DFT-PBEsol run on BaIrGa2 [R-3m] (remark: without LO-TO splitting) finished: highest zone-center phonon = 203 cm⁻¹
WC run on orthorhombic Al2Ga2N2AsSb [Pmm2, no. 25] (remark: doubtful: it includes the strain energy of another functional's geometry) finished: formation energy = -0.28 eV per atom
DFT-PBEsol run on zinc-blende ZnTe, [001]–[110] shear strain: +6.75% finished: lowest optical phonon at the zone centre (negative if imaginary) = 174.6 cm⁻¹
DFT (LDA) run on Ga3AlAs3N [R3m] finished: volume = 19.3 Å³ per atom
DFT-r2SCAN run on monoclinic Ag2HgGeSe3Te [Cm, no. 8], at 1 GPa finished: theoretical band gap = 0.00 eV
DFT-PBEsol run on hexagonal CuF3 [P6_322, no. 182] (remark: without LO-TO splitting) finished: highest zone-center phonon = 519 cm⁻¹
DFT-r2SCAN run on orthorhombic LaYPdZn [Amm2, no. 38] finished: density of states within about 0.2 eV of the Fermi level = 0.954 states/eV per atom, mean Fermi velocity = 2.941 10⁵ m/s, Drude plasma energy (mean over directions) = 3.479 eV, resistivity times mean free path, ρλ (mean over directions) = 15.20 10⁻¹⁶ Ω m²
vdW-DF-cx run on monoclinic Ir4Tl4AlB [C2/m, no. 12] finished: volume = 17.8 Å³ per atom